GGA-PBEsol predicts that Hg substituting for Ga in Cu2Ga2SeTe3 in C2, monoclinic (substituted fraction x = 1/8) has a ΔE_sub of 0.72 eV.

SOGGA predicts that a neutral missing Te atom in Ag3GaTe4 in I-42m, tetragonal (32-site supercell) has a density of states within about 0.4 eV of the Fermi energy of 0.535 states/eV per atom.